Simulation summary

asymmetric 48.6° grain boundary (2 -5 0)/(-14 -1 8) (Σ87) in fcc Rh by DFT (r2SCAN) (remark: not checked against measurements) -> GBE 1.69 J/m2
β-Si₃N₄(0001) with NH₂ and NH coverages of 6.0 and 6.0 nm⁻², band of the antisymmetric N-H stretch of hydrogen-bonded NH2 bonded to Si (one mode per cell) at the reacting site after the step N-H* + MoF6 → N-MoF5* + HF, cell area 1.5 nm² by r2SCAN+rVV10 (remark: such values missed their lab check in r2SCAN+rVV10; the product may have lower forms) -> harmonic vibrational wavenumber ν̃ 3576 1/cm, ν̃_harm with H replaced by ²H 2635 1/cm
Ir(acac)(CO)/Ir(211), acac: acetylacetonate by RPBE//rev-vdW-DF2 (remark: the same calculation in rev-vdW-DF2 missed its lab check) -> E_f (vs. Ir(s), CH₄(g), H₂O(g), H₂(g)) 7.07 eV
NH₂/H-terminated Si(100)-(2×1) (one of each per dimer, all NH₂ on the same side of the dimer row), band of the Si-N stretch of NH2 bonded to Si (mixed with the motion of the slab's own bonds; 2 modes per cell) at the reacting site before the step N-H* + HfCl4 → N-HfCl3* + HCl, cell area 1.2 nm² by r2SCAN+rVV10 (remark: not checked against measurements; this method's intensities are noisy on Si and Ge, and weak ones by twofold or more) -> per-cell infrared absorption intensity for light polarized normal to the surface 24 km/mol
bcc Mo(110) / Pnma Rh2Si(010) junction, stacking from bottom to top, 6:1 coincidence cell, strain ≤ 2.4%, close-packed rows rotated by 5° from one crystal to the next by RPBE (remark: the same calculation in r2SCAN missed its lab check; an idealized interface) -> Wad (Rh₂Si on Mo) 3.96 J/m2
solid-phase Gd(C₅H₅)₃, molecules joined by long bonds, space group P21/c, 8 formula units per primitive cell, hypothetical packing copied from the Ho analogue by r2SCAN+rVV10//rev-vdW-DF2 (remark: the same calculation in rev-vdW-DF2 missed its lab check on differences between like compounds) -> energy of sublimation in the static-lattice approximation 145.1 kJ mol⁻¹, enthalpy of sublimation at 298 K, estimated as the static sublimation energy minus 2RT 140.2 kJ mol⁻¹
gas-phase reaction Mg(Me-amd)2 → Mg(Me-amd) + Me-amd, Me-amd: N,N'-dimethylacetamidinato by a collision-limit estimate on r2SCAN-D4//PBE0-D3(BJ) (remark: not checked against measurements) -> maximum possible log10 k∞ at 200 °C, k∞ in s⁻¹ -24.8, maximum possible log10 k∞ at 300 °C, k∞ in s⁻¹ -16.9, maximum possible log10 k∞ at 400 °C, k∞ in s⁻¹ -11.4
amorphous 1:4:1 indium-gallium-zinc oxide, Ga atom (neighbours O at 1.83, 1.85, 1.87 and 1.94 Å; nearest metal Zn at 2.78 Å; 4.77 Å from the defect) at an O vacancy (charge +1; the missing O was bonded to 1 Ga and 2 Zn; nearest metals Zn at 1.6 Å, Ga at 2.0 Å, Zn at 2.2 Å, Ga at 3.2 Å and In at 3.6 Å) by DFT (r2SCAN) (remark: a learned potential made the glass; this form is never the stable one in HSE06) -> s contribution to the local spin moment in the PAW sphere 0.002 electrons, p spin population ρp inside the atom's PAW sphere 0.003 electrons, atomic d spin population ρd within the PAW radius 0.001 electrons
ZnInGaO₄ in R3m, No. 160, Li interstitial (Liᵢ), ordered approximant, +1 charged defect, excl. free-carrier scattering, directional avg. by r2SCAN + T-matrix and Boltzmann transport (remark: this method missed its lab check on dopants that give free carriers; the defect's scattering is probably a little low; the real, disordered material conducts heat much less well) -> lattice thermal conductivity (LTC) with 1 × 10^17 defects/cm^3 at room temperature 24.8 W m-1 K-1, phonon thermal conductivity at room temperature and a defect density of 1 × 10¹⁸ cm⁻³ 24.7 W m-1 K-1, lattice heat conductivity for 1 × 10¹⁹ defects per cubic centimeter at room temperature 24.3 W m-1 K-1, κL at room temperature with 1 × 10²⁰ defects/cm³ 21.6 W m-1 K-1, phononic thermal conductivity at room temperature with 1 × 10²¹ defects per cubic centimetre 14.4 W m-1 K-1
4H-SiC, Si-site B (BSi), global-minimum configuration found for each charge state by HSEsol (remark: not checked against measurements) -> lowest eigenvalue of the elastic dipole tensor in charge state -1, with the Fermi level at the VBM (positive for lattice expansion) -10.7 eV, middle eigenvalue of the elastic dipole tensor, charge state -1, EF at the valence band maximum (positive for lattice expansion) -10.7 eV, maximum principal elastic dipole, charge -1, EF − E_VBM = 0 (positive for expansion) -6.1 eV
Cu₂O(111) at zero adsorbate coverage, ligand transfer O* + NbF5 → O-NbF4* + F*, which hands F to a top Cu atom (originally bonded to 1 O), 1.24 nm² surface cell by RPBE//r2SCAN+rVV10 (remark: not checked against measurements; a higher saddle may lie on the way; a ligand has nearly transferred in the adsorbed state; a lower path may exist; a spin crossing wasn't calculated; a surface atom is also pulled from its site; an electron probably moves on adsorption; its electronic state is in doubt; much of the barrier may be the way back from a partly reacted state; other bonds change too; the surface has already gained unpaired spins) -> ΔE‡ relative to the adsorbed state 0.67 eV
monoclinic HfO2 in P21/c, C on O's site, charge -2, on the O site with 4 Hf at 2.14 to 2.25 Å, atom: O with 3 Hf at 1.99 to 2.17 Å, 2.6 Å from the defect by DFT (r2SCAN) -> ground-state Bader charge of O -1.29 e, shift in the QTAIM atomic charge of O from its value in the defect-free crystal 0.00 e
Cu_6/α-cristobalite SiO₂(101), Cl coverage 4.9 per nm², lowest-energy non-flat-lying structure by r2SCAN+rVV10 -> shortest intracluster Cu–Cu distance 2.25 Å, shortest adsorbate–Cl(surface) distance 2.30 Å, cluster net charge from Bader analysis 0.07 e, sum of the Hirshfeld spin moments of the cluster atoms 0.0 μ_B, cluster/support interaction energy with the isolated cluster kept at its adsorbed geometry (positive for attraction) 1.51 eV
HfSiO₄ in I4₁/amd, No. 141, missing Hf atom (VHf), charge 0, atom: O with 1 O at 1.49 Å, 1 Si at 1.71 Å and 1 Hf at 2.35 Å, 2.3 Å from the defect by r2SCAN ΔSCF (remark: such values missed their lab check; less sure, as charge may have moved towards the hole) -> O 1s core-electron binding energy shift (ΔCEBE) relative to the pristine lattice 2.26 eV, ΔEB(O 1s) due to final-state effects (vs. the pristine host) -0.21 eV
amorphous In-Ga-Zn oxide (In:Ga:Zn = 5:1:6), O atom (neighbours Zn at 2.00 Å (which has 4 O), In at 2.04 Å (4 O), Zn at 2.05 Å (4 O)), defect-free, quenched sample 4, 1 eV broadening, energy scale calibrated to ZnO's measured peak by r2SCAN with a full core hole (remark: not checked against measurements; a learned potential made the glass) -> O K-edge absorption intensity at the top of peak 1 of 3 (as a cross section) 1.03 Mb, O K-edge absorption cross section at the 2nd of 3 peaks 0.73 Mb, O K-edge XANES peak cross-section (peak 3 of 3) 0.45 Mb
reaction AlH(hfac)* → AlH* + hfac* on Al-terminated θ-CuAl2(001), hfac: hexafluoroacetylacetonate by rev-vdW-DF2 (remark: the barrier may be too low, as DFT didn't follow the whole path; DFT didn't follow the whole path) -> Al-O separation at the saddle point for the dissociating bond 2.66 Å, magnitude of the imaginary frequency at the transition state in the rigid-slab approximation 27 1/cm, net Bader charge on the adsorbate in the activated complex -1.94 e, ZPE difference between transition state and initial state -0.07 eV